* NpRh<sub>2</sub>Ge<sub>2</sub> (space group I4/mmm), +1.5% biaxial strain in (110), no Poisson relaxation: HSE06 calculated bandgap energy 0.0 eV
* ThZrTiO<sub>6</sub> (space group Cm), under uniaxial strain of -1.6% in the [100] direction: PBEsol V/N 14 Å^3/atom
* Ti<sub>4</sub>O<sub>5</sub> (space group I4/m): HSE06 V/N 10 Å^3/atom
* AsCl3 (space group R-3), at 3 GPa: HSE06+D3 a-axis lattice constant 6.171 Å, cell parameter along the c axis 18.29 Å, crystal density 2.994 g cm⁻³, average nearest-neighbor distance 2.194 Å, smallest first-neighbour distance of arsenic 2.194 Å, d<sub>max</sub> from As to its first coordination shell 2.194 Å
* BeHg<sub>3</sub>S<sub>4</sub> (space group P-43m), under biaxial strain of -1.2% in the (001) plane: HSE06 electron band mass 0.14 mₑ
* Ba2ScO4 (space group I4/mmm): PBEsol density of states within about 0.2 eV of the Fermi energy 1.145 states/eV per atom
* NaCuSe (space group Cmme), under biaxial strain of +2% in the (001) plane: r²SCAN (remark: doubtful: it relaxed to a cell whose proportions differ from the given one's by over 8%) median ħω of optical transitions 5.236 eV, E(ε) − E(0) 1.189 meV/atom, average in-plane normal stress (+ tensile, − compressive) 0.349 GPa
* TlLuTe<sub>2</sub> (space group P6<sub>3</sub>/mmc): CAM-B3LYP+SOC calculated bandgap energy 2.8 eV
* Ca<sub>3</sub>MgB<sub>16</sub> (space group Pm): rMS-RPBEl (remark: doubtful: it includes the strain energy of another functional's geometry) E<sub>form</sub> -0.2 eV atom⁻¹
* In<sub>4</sub>Al<sub>2</sub>P<sub>3</sub>As<sub>3</sub> (space group P3m1): PBEsol directionally averaged hole effective mass (harmonic mean) 0.122 mₑ, modulus of rigidity (Hill average) 32.59 GPa, E<sub>VRH</sub> 83.99 GPa, C11 116.3 GPa, C12 44.55 GPa
* WV<sub>3</sub>O<sub>8</sub> (space group Cmmm): PET-OMat-S (machine-learned potential) modulus of rigidity (Hill average) 81.46 GPa, E<sub>VRH</sub> 213.6 GPa, Poisson's ratio (Voigt–Reuss–Hill average) 0.311, v<sub>L</sub> (polycrystal) 7.137 km s⁻¹, polycrystalline shear wave velocity 3.736 km s⁻¹, θ<sub>D</sub>^el 559.2 K
* Fe3Co3Pd2 (space group Fmmm): PBEsol density of states within about 0.2 eV of the Fermi energy 0.879 states/eV per atom, spin polarisation in the vicinity of the Fermi level -65.13 %, largest atomic spin magnetic moment 2.769 Bohr magnetons
* ordered Mg<sub>3</sub>Ga<sub>0.5</sub>Al<sub>0.5</sub> (space group P4/mmm): SevenNet-l3i5 (machine-learned potential) C44 7.40 GPa, Poisson's ratio (Voigt–Reuss–Hill average) 0.401, v<sub>L</sub> (polycrystal) 4.704 km s⁻¹, polycrystalline shear wave velocity 1.909 km s⁻¹, θ<sub>D</sub>^el 233.9 K
* Cd4HgZnS6 (space group P3m1): PBEsol electron band mass 0.09 mₑ
* Sc<sub>4</sub>InAl<sub>2</sub>N<sub>7</sub> (space group R-3m): r²SCAN electron band mass 0.45 mₑ
* Tl<sub>2</sub>MgBr<sub>2</sub>Cl<sub>2</sub> (space group I4/mmm): r²SCAN directionally averaged hole effective mass (harmonic mean) 0.841 mₑ
* K<sub>4</sub>Na<sub>2</sub>SbBi (space group P-6m2): PET-MAD-S 1.6 (machine-learned potential) V/N 39 Å^3/atom
* TaFe (space group Pm-3m), ↑↑↓↓ spin order: mTASK total magnetic moment per atom 0.0 μB/atom
* CdZnS2 (space group P-4m2): PBEsol minimum optical phonon frequency ω<sub>min</sub> at the Γ point (imaginary modes negative) 44.45 cm^-1, average electronic part of the relative permittivity 6.280, direction-averaged n(0) 2.506
* Pb<sub>2</sub>AlNbO<sub>6</sub> (space group Fm-3m), under uniaxial strain of +1.2% in the [110] direction: GLLB-SC calculated minimum direct band gap 4.387 eV
* Ag<sub>2</sub>AuSb<sub>4</sub> (space group C2/m): r²SCAN minimum optical phonon frequency ω<sub>min</sub> at the Γ point (imaginary modes negative) 27.52 cm^-1
* RuC (space group Immm): PBEsol calculated bandgap energy 0.0 eV
* NbRhPtPd (space group P4mm): HSE06 V/N 15 Å^3/atom
* ordered Zr<sub>0.5</sub>Ti<sub>0.5</sub>FeIrGa (space group P-4m2): PET-OMat-S (machine-learned potential) compression modulus 192 GPa